Calculated properties

Calculations on Ba3SrO8 (Fmmm) with HSE06 (remark: doubtful: the cell and its end members may not have kept one structure) yield an energy of mixing from SrO2 and BaO2 in the Immm structure of 11.70 meV/atom.